DFT results

According to mBEEF, potassium hexafluorozirconate (P-62m, No. 189) has a calculated smallest direct gap of 7.461 eV.

At the HSE level, Be3HgS4 (P-43m, No. 215) (with the lattice vectors of Be3HgSe4) shows a bulk modulus of 42 GPa.

According to GGA-PBEsol, Mn8C (Fm-3m, No. 225) (remark: doubtful; without LO-TO splitting) has a top optical phonon of 735 cm-1.

At the evGW0@r2SCAN level, TiGeO4 (I-4m2, No. 119) shows a calculated smallest direct gap of 5.138 eV.